## Si, pair made of a S substitutional and an interstitial N atom (S$_{Si}$–N$_{i}$), charge 0, spin 1/2, about Cs symmetry, nucleus: S with 3 Si at 2.30 to 2.34 Å, part of the defect, 2.34 Å from the atom with the most spin
PBEsol on HSE06 geometries results
remark: the cell is far too small for this state; the isotropic part lacks core polarization
isotropic hyperfine parameter a for ³³S: 108 MHz
³³S axial hyperfine coupling constant b (where A∥ = a + 2b): 1.62 MHz

## Nb3Al in Pm-3n, Cl at a vacancy of Nb near Nb on Al's site
r2SCAN results
remark: the lattice has imaginary phonons in one or more functionals; may depend on the cell's size
relaxation volume in a 216-site supercell: 5.8 Å³
nearest defect atom–Nb distance: 2.54 Å
Bader charge on the Cl point-defect atom: -0.97 e

## α-cristobalite SiO$_{2}$ (101) with silanol number α$_{OH}$ = 4.9 nm⁻² (single silanols), O atom (in a molecule with no bond to the surface; bonded to H and C; accepting an H bond from O, donating an H bond to O; one of 2 alike) of intact adsorbed ethylene glycol, surface concentration Γ = 0.61 nm⁻²
PBEsol ΔSCF on r²SCAN+rVV10 geometries results
remark: its lab check passed, but had no case like this
O 1s binding energy (referenced to the vacuum level of the adsorbate-free surface, calibrated to one measured line): 539.07 eV
ΔBE(O 1s) vs. the substrate peak: 1.12 eV

## reaction Pt(CH3)2(CO)2(g) + 7/2 O2(g) → Pt(s) + 2 CO2(g) + 2 CO(g) + 3 H2O(g)
CCSD(T) with measured sublimation enthalpies results
Δ$_{r}$H(298 K): -15.51 eV

## interstitial O atom close to the interface of amorphous HfO$_{2}$ with single-layer WS$_{2}$, 0.1 Å into the monolayer WS2 from interface 1, bonded to 1 S at charge 0, bonded to 1 H + 1 Hf at charge -2
HSE06+D3(BJ) results
remark: one site in one model
net spin magnetic moment in charge state -1: 1 μB
nearest-neighbour distance of the O atom (O–S), q = -1: 1.538 Å
intrinsic atomic orbital (IAO) partial charge of O in charge state -1: -0.88 e
Hirshfeld spin on the main spin-bearing atom, W, q = -1: 0.19 μB

## interface model of monoclinic HfO$_{2}$(001) on a-SiO$_{2}$, O atom (bonded to 1 Si at 1.59 Å and 1 Hf at 1.98 Å with an angle of 144°; 4.5 Å from the defect's centre; 1.3 Å into the amorphous SiO2 from the interface) at an O vacancy (charge 0; 0.6 Å into the amorphous SiO2 from the interface) in a stack
r²SCAN ΔSCF on HSE06 geometries results
remark: atoms' shifts narrowly missed their lab check; one small model of the interface
O 1s BE shift vs. the same atom without the defect: -0.05 eV

## InP in F$\bar{4}$3m, no. 216, indium vacancy in the core of the 90° In-core Shockley partial, Burgers vector 1/6⟨112⟩, line along ⟨110⟩, glide plane (111), core structure: glide set, with the double-period reconstruction, one defect per 16.7 Å of line
r2SCAN results
remark: this method missed its lab check in Si; includes the potential of a charged line, which depends on the cell; a neighbour fills the vacancy at the core or in the bulk
binding energy to the dislocation (positive = attractive) at a Fermi level 0.54 eV above the VBM: 2.26 eV
binding energy to the dislocation (positive = attractive) at a Fermi level 1.03 eV above the VBM: 1.32 eV

## amorphous multicomponent oxide with In, Ga and Zn cations in a mole ratio of 1:4:1, O atom (bonded to 3 Ga; 3.67 Å from the defect) at interstitial H (charge +1; as a hydroxyl; nearest metals Ga at 2.4 Å, In at 2.8 Å, Ga at 2.8 Å, Ga at 3.0 Å and In at 3.1 Å)
LAK on r²SCAN geometries results
remark: such values missed their lab check; a learned potential made the glass
electric quadrupole coupling constant C_Q of the O-17 nucleus: 4.00 MHz

## MoP in P$\bar{6}$m2, no. 187, interstitial Fe atom (Fe$_{i}$)
optB86b-vdW on r²SCAN geometries results
remark: not checked against measurements
E$_{sol}$(Fe) vs. bulk Fe: 3.01 eV

## amorphous In-Ga-Zn oxide (In:Ga:Zn = 1:1:2), O atom (neighbours Zn at 1.97 Å (which has 4 O), Zn at 1.97 Å (4 O), Ga at 2.00 Å (5 O), Zn at 2.08 Å (4 O); 2.56 Å from the defect) at an O vacancy (charge +2; the missing O was bonded to 4 Zn; nearest metals Zn at 1.9 Å, Zn at 2.2 Å, Zn at 2.4 Å, Zn at 2.7 Å and Zn at 2.9 Å), 1 eV broadening, energy scale calibrated to ZnO's measured peak
r²SCAN with a full core hole results
remark: not checked against measurements; a learned potential made the glass
O K-edge absorption cross section at the 1st of 2 peaks: 0.92 Mb
oxygen K-edge photoabsorption cross section at peak 2 of 2: 0.78 Mb

## SiBr$_{2}$I$_{2}$* → SiBr$_{2}$I* + I* on Si-terminated TiSi(210) (b < c < a)
rev-vdW-DF2 results
remark: this method missed its lab check; it probably has a faster way to split; no saddle, as the path falls straight to the products; further bonds break past the saddle
top of the proposed energy profile, with the gas-phase reactant as the zero of energy: -2.19 eV

## amorphous multicomponent oxide with In, Ga and Zn cations in a mole ratio of 3:1:1, O atom (bonded to 3 In and 1 Zn; 2.70 Å from the defect) at interstitial H (charge +1; as a hydroxyl; nearest metals In at 2.6 Å, Ga at 2.7 Å, In at 2.7 Å, In at 2.8 Å and In at 2.8 Å)
LAK on r²SCAN geometries results
remark: such values missed their lab check; a learned potential made the glass
electric quadrupole coupling constant C_Q of the O-17 nucleus: -2.68 MHz

## gas-phase NbH$_{3}$F$_{2}$ + SiH$_{4}$ ligand-exchange product complex before dissociation into NbH$_{4}$F and SiH$_{3}$F, total electron spin 0
r²SCAN-D4//ωB97X-D3(BJ) results
remark: not checked against measurements
relative enthalpy ΔH at 298 K (isolated reactants taken as zero): 6.4 kJ/mol

## BP (F-43m) with 6.25% of the B atoms replaced by Sn (2.7×10²¹ cm⁻³), non-SOC calculation, ordered array of neutral impurities, host at its undoped r2SCAN lattice constants
LAK on r²SCAN geometries results
remark: not checked against measurements
VBM shift upon doping, with host-core alignment: 0.099 eV
VBM spectral weight: 88 %
Sn character of the VBM: 7.4 %
shift of the conduction band minimum on doping, referenced to the host atomic cores: -0.235 eV
Bloch spectral weight of the CB edge: 86 %
atom-projected weight of Sn at the conduction band edge E$_{C}$: 10 %

## Ti$_{2}$AlN in P6$_{3}$/mmc, no. 194, Y-on-Ti substitution (Y$_{Ti}$)
PBEsol on r²SCAN geometries results
remark: not checked against measurements
dissolution energy of Y with elemental bulk Y and Ti as reference states: 1.69 eV

## reaction Al(CH3)3I* + Cu* → Al(CH3)2I* + Cu(CH3)* on Cu(111)
rev-vdW-DF2 results
remark: this method puts whole depositions too far uphill; an adsorbate has partly split
reaction energy for separately adsorbed reactants and products: -0.50 eV

## NH$_{2}$- and NH-covered beta-phase Si$_{3}$N$_{4}$(0001) (6.0 and 6.0 per nm², respectively), W atom (in Cl3H3N2W; bonded to N and 3 Cl, and to N of the surface) of the adsorbed product of the step N-WCl4* + N2H4 → N-WCl3(NHNH2)* + HCl (earlier: WCl5 binds at N-H and loses Cl as HCl), surface concentration Γ = 0.67 nm⁻²
r²SCAN ΔSCF on r²SCAN+rVV10 geometries results
remark: its lab check passed, but had no case like this; its calibration, in a metal, may not carry over; the product may have lower forms; about the mean of a spin-split line; less sure for a transition metal in a compound
W 4f7/2 binding energy (referenced to the vacuum level of the adsorbate-free surface, calibrated to one measured line): 37.08 eV

## (001) surface of SnF$_{4}$, ligand transfer F* + AlCl2(CH3) → Cl* + AlFCl(CH3), which hands Cl to a top Sn atom (originally bonded to 6 F), surface unit cell of 1.65 nm²
r²SCAN+rVV10 results
Cl-Sn separation at the saddle point (bond formed in the reaction): 2.32 Å
Al-F separation at the saddle point (bond formed in the reaction): 2.32 Å
aluminum-chlorine distance in the transition-state geometry, for the bond that breaks: 2.64 Å
fluorine-tin distance in the transition-state geometry, for the bond that breaks: 2.32 Å
lower bound on the magnitude of the transition-state imaginary frequency: 144 cm^-1

## beta-Ga2O3 in C2/m, Zn on Ga's site next to interstitial H, charge +1, spin 1/2, on the Ga site with 4 O at a mean 1.84 Å, about C1 symmetry, nucleus: O with 2 Ga at 1.91 to 2.04 Å and 1 Zn at 2.01 Å, with the most spin
DD-PBE0 on HSE06 geometries results
isotropic ¹⁷O hyperfine constant A$_{iso}$: -68.9 MHz
anisotropic part b of the ¹⁷O hyperfine interaction (A∥ = a$_{iso}$ + 2b): -117 MHz
nuclear quadrupole coupling constant of ¹⁷O: -10.4 MHz
Voronoi spin population of the atom: 0.751 electrons

## interstitial H near the Si(001)/HfSiO$_{4}$ interface, 0.6 Å into the Si from interface 1, the upper (001) face of Si against HfSiO4, bonded to 1 O at charge +1, bonded to 2 Hf at charge -1
HSE06 results
remark: one site in one model; a metastable level; its depth differs with its charge; this method missed its lab check; includes rebonding
vertical trap level E$_{T}$ − E$_{V}$(Si) for charge 0 → -1: 1.02 eV
Franck-Condon relaxation energy in charge state -1 after the vertical transition from 0: 0.67 eV
configuration-coordinate difference ΔQ between the 0 and -1 charge states: 12.4 amu^½ Å

## low-density a-InGaZnO$_{4}$ (ρ = 4.75 g/cm³), In atom (bonded to 5 O; 3.76 Å from the defect) at two interstitial H from a split H2 (charge 0; as one H on metal and a hydroxyl; the metals nearest to either H are Zn at 1.9 Å, In at 1.9 Å, Ga at 2.4 Å, In at 2.5 Å and Zn at 3.2 Å)
HSE06 on r²SCAN geometries results
remark: such values missed their lab check, which had only other elements; a learned potential made the glass
¹¹⁵In quadrupolar coupling constant C_Q: -186 MHz

## interstitial hydrogen near the interface of nitridated SiO$_{2}$ on 4H-polytype SiC(11$\bar{2}$0), distance to interface 1 = 1.4 Å, in a-SiO$_{2}$, CN(N) = 1 at q = +1, CN(Si) = 1 at q = -1
HSE06 results
remark: one site in one model; its depth differs with its charge; this method missed its lab check; includes rebonding
configuration-coordinate difference ΔQ between the +1 and -1 charge states: 5.8 amu^½ Å

## amorphous InGaO_x (In/Ga = 1/1), In atom (bonded to 5 O at 2.07 to 2.19 Å), melt-quench model no. 7, without defects
HSE06 on r²SCAN geometries results
remark: such values missed their lab check, which had only other elements; a learned potential made the glass
¹¹⁵In quadrupolar coupling constant C_Q: 136 MHz

## aqueous [Mn(C2H8N2)(OH)(H2O)2]⁺, distorted trigonal bipyramidal, sextet, ligand bound by 2 amine N; ligand, in any protonation state: ethylenediamine
ωB97M-V/SMD//B3LYP-D4 with no outer waters results
IAO charge on Mn: 1.41 e
intrinsic atomic orbital charge on the ethylenediamine ligand: 0.23 e
⟨q$_{IAO}$⟩ of the H₂O ligands: 0.08 e
net IAO charge on coordinated hydroxide: -0.79 e
maximum hydrogen IAO charge: 0.433 e
spin population on Mn: 4.78

## Ge(111) with a monolayer of H (one on each outermost Ge atom), etch step (*Ge)3Ge(OH) + H2O(g) → (*Ge)2Ge(OH)2 + *GeH (H2O breaking the Ge-Ge back bond), 1.25 nm² supercell
HSE06-D3(BJ)//r²SCAN+rVV10 results
remark: not checked against measurements
energy change on adsorption of the intact reactant (negative if bound): -0.39 eV
reaction energy ΔE$_{r}$ (product relative to isolated reactants): 0.77 eV

## zincblende SiC, Rh-on-Si substitution (Rh$_{Si}$), overall spin moment 0 μB when the defect charge is +1, 1 μB when it is 0
HISS results
remark: such values missed their lab check
emission FWHM at 0 K for hole capture in charge state 0: 0.37 eV

## aqueous oxidation of the Si-P bond of SiH2(OH)-PH2 (a cluster model of phosphorus-doped silicon) by H2O2 with HCl, 3 further explicit waters, etchant at 1 mol/L, its parts already together, a second alternative to the lowest path found, multistep oxidation
r²SCAN-D4/SMD//B3LYP-D4 results
remark: this method missed its lab check
Gibbs energy of activation at 25 °C taken as the largest increase from the reactants or any preceding minimum: 48.4 kJ/mol

## shorted FeCAP made of (111)-oriented Pca21 HfO$_{2}$ and Ru(0001) electrodes, 6 cation planes thick, hcp Ru strained to fit the film, abrupt single-domain model, polarization counted from cubic fluorite, with 1/2 H added for each outermost cation at its top interface, polarized toward the top interface
r²SCAN+rVV10 results
remark: not checked against measurements
zero-field OOP polarization of the mid-film geometry (ref. cubic fluorite): 33.8 μC/cm2
D-field in the middle of the film: 34.1 μC/cm2
out-of-plane strain at the film centre with respect to bulk constrained to the same in-plane lattice: 0.0 %
average out-of-plane polar displacement of cations relative to anions in the bulk: 0.17 Å

## CdI2-type HfS$_{2}$, Ba-on-Hf substitution (Ba$_{Hf}$)
DD-RSH-CAM results
minimum Ba–S interatomic distance in charge state +2: 3.08 Å
displacement of Ba from the lattice site in charge state +2: 2.00 Å
minimum Ba–S interatomic distance in charge state 0: 2.87 Å
displacement of Ba from the lattice site in charge state 0: 1.78 Å
minimum Ba–S interatomic distance in charge state -2: 2.76 Å
displacement of Ba from the lattice site in charge state -2: 1.32 Å

## amorphous multicomponent oxide with In, Ga and Zn cations in a mole ratio of 2:1:3, O atom (bonded to 3 In and 1 Ga; 3.67 Å from the defect) at interstitial H (charge +1; as a hydroxyl; nearest metals In at 2.5 Å, In at 2.6 Å, Ga at 2.6 Å, Zn at 2.7 Å and In at 2.7 Å)
HSE06 on r²SCAN geometries results
remark: such values missed their lab check; a learned potential made the glass
electric quadrupole coupling constant C_Q of the O-17 nucleus: 3.57 MHz

## O vacancy occupied by a single H atom in amorphous In-Hf-Zn-O (In:Hf:Zn = 3:1:2), total charge +1, r(H–In)₁ = 1.83 Å, r(H–In)₂ = 2.14 Å, r(H···O) = 2.72 Å to the nearest O
r2SCAN results
remark: a learned potential made the glass; this method's wavenumbers just missed their lab check
largest harmonic wavenumber of the hydrogen vibrations: 1485 cm^-1
net charge on H by Bader partitioning: -0.48 e

## InGaZnO$_{4}$ (space group R3m) with 6.25% Nb substitution on the In sublattice (7.7×10²⁰ cm⁻³), Ga and Zn on distinct layers, neutral supercell dopants, host r2SCAN lattice constants, 3m site symmetry, SOC neglected
LAK on r²SCAN geometries results
remark: not checked against measurements; another form is close in energy, and other methods may prefer it
centre energy of the second-lowest majority-spin Nb d band in the conduction band relative to E$_{v}$: 3.33 eV
onset of the second-lowest majority-spin Nb d-derived conduction-band level above the VBM: 3.31 eV
highest energy of the second majority-spin Nb d-like level from the bottom in the conduction band above the top of the valence band: 3.34 eV
occupied fraction of the second-lowest majority-spin Nb d-like level in the CB: 0.0 %
fraction on the niobium atom of the second-lowest majority-spin Nb d level in the conduction band: 75 %